Calculated properties

Formula & Space group & System & Method & Remark & Result & lab value \\
\hline
ordered Ge$_{0.25}$Sn$_{0.75}$O & - & 2D form & HSE06@PBE & - & electron affinity χ 2.5 eV & - \\
CoIrMn$_{2}$ & No. 12 & at p = 7.5 GPa & PBEsol & not the ground state & D(E) averaged from about 0.2 eV below to about 0.2 eV above E$_{F}$ 1.444 states/eV per atom; average Fermi velocity 2.859 10⁵ m/s; spin polarization P close to the Fermi level -5.14 %; maximum spin magnetic moment on a single atom 0.188 μ_B & - \\
PbSnHf2O6 & P4/mmm & at 9 GPa & PBEsol & - & V/N 13 Å³/atom & - \\
Ni$_{6}$Pd & No. 148 & shear strain of +1.5% between the [1-100] and [0001] directions & PBE & - & D(E) averaged from about 0.2 eV below to about 0.2 eV above E$_{F}$ 1.712 states/eV per atom; spin polarization P close to the Fermi level -80.04 %; maximum spin magnetic moment on a single atom 0.688 μ_B; energy relative to the unstrained structure 0.574 meV per atom; shear stress 1.040 GPa & - \\
ordered Hg$_{0.5}$Mg$_{0.5}$Se & No. 156 & - & PBEsol & - & ρ$_{calc}$ 5.771 g/cm³; mean NN distance 2.600 Å; cell length a 4.289 Å; lattice parameter c 6.913 Å; mean Mg-site bond distance (CN = 4) 2.584 Å & - \\
GaAuHf & No. 187 & under biaxial strain of +4.5% in the (0001) plane & PBEsol & - & D(E) averaged from about 0.2 eV below to about 0.2 eV above E$_{F}$ 0.471 states/eV per atom & - \\
ScBN$_{2}$ & No. 187 & - & LDA & - & average Fermi velocity 2.059 10⁵ m/s & - \\
Pb$_{3}$ZnO$_{4}$ & No. 99 & - & PBE+D3 & - & V/N 19 Å³/atom & - \\
Ag$_{2}$La & No. 191 & - & rev-vdW-DF2 & - & V/N 25 Å³/atom & - \\
rocksalt tin monoselenide & - & - & PBEsol & - & G$_{VRH}$ 32.75 GPa; VRH-averaged elastic modulus E 82.38 GPa; elastic stiffness c11 149.4 GPa; elastic stiffness c12 10.26 GPa; elastic stiffness c44 18.72 GPa; polycrystalline longitudinal elastic wave velocity v$_{l}$ 3.999 km/s & SnSe (Pnma): Young's modulus 26.4 GPa (ultrasonic pulse echo); SnSe (α, Pnma): shear modulus 16 GPa, longitudinal speed of sound 2717 m/s \\
ordered AlAs$_{0.25}$P$_{0.75}$ & No. 215 & - & PBEsol & - & cell length a 5.527 Å; ρ$_{calc}$ 2.712 g/cm³; mean NN distance 2.387 Å; minimum first-shell distance around As 2.434 Å; longest As–X distance (X = first-shell neighbor) 2.434 Å & - \\
ZnSn$_{7}$O$_{8}$ & No. 25 & under biaxial strain of -1% in the (001) plane & r²SCAN+D3(BJ) & - & hole effective mass (harmonic mean over directions) 2.002 m0; energy relative to the unstrained structure 2.305 meV per atom; average in-plane stress (tensile positive) -1.931 GPa & - \\
MgGeSi & No. 160 & - & PBE & - & D(E) averaged from about 0.2 eV below to about 0.2 eV above E$_{F}$ 0.274 states/eV per atom; average Fermi velocity 7.699 10⁵ m/s & - \\
CsNa$_{2}$S$_{3}$ & No. 38 & - & PET-MAD-S 1.6 (machine-learned potential) & - & min. optical phonon freq. at Γ (imag. as negative) -43.48 1/cm & - \\
ScGaSi$_{2}$O$_{7}$ & No. 5 & - & SevenNet-l3i5 (machine-learned potential) & without LO-TO splitting & highest Γ-point phonon frequency 1091 1/cm & - \\
Al$_{6}$GaPAs$_{6}$ & No. 44 & shear strain of +3% between the [010] and [100] directions & PBE & - & mean NN distance 2.464 Å; minimum first-shell distance around Al 2.417 Å; longest Al–X distance (X = first-shell neighbor) 2.478 Å & - \\
YCuS$_{2}$ & No. 62 & lattice parameters set to CuSbS$_{2}$ values & LDA & - & calculated direct gap E$_{g}$,dir 0.979 eV & - \\
hexagonal boron nitride & - & [11-20] axis strained uniaxially by -2% & rev-vdW-DF2 & - & energy relative to the unstrained structure 9.811 meV per atom; stress along the uniaxial loading direction (positive for tension) -17.57 GPa & - \\
lead selenide & - & 2D form, biaxial in-plane strain ε = -1% & PBEsol & - & hole effective mass (harmonic mean over directions) 0.103 m0; energy relative to the unstrained structure 2.769 meV per atom; average in-plane stress σ$_{2D}$ (+ tensile, − compressive) -0.913 N/m & - \\
Hf$_{3}$SrBa$_{2}$O$_{9}$ & No. 123 & - & MACE-MPA-0 (machine-learned potential) & - & V/N 15 Å³/atom & - \\
cesium silver antimony chloride double perovskite & - & shear strain of +1.8% between the [110] and [001] directions & PBEsol & - & static relative permittivity 13 & - \\
Pd$_{3}$Co$_{3}$Mo$_{2}$ & No. 47 & - & MACE-MPA-0 (machine-learned potential) & - & min. optical phonon freq. at Γ (imag. as negative) 57.76 1/cm & - \\
NiPtAg6Cu8 & Pm & +2.4% biaxial strain in the (010) plane & PBEsol & - & longest Pt–X distance (X = first-shell neighbor) 2.845 Å; lattice strain Δd/d$_{0}$ of the (010) planes -1.772 % & - \\
Sc$_{4}$PO$_{4}$Cl & No. 12 & - & SevenNet-l3i5 (machine-learned potential) & - & formation energy from the elements -2.9 eV atom⁻¹ & - \\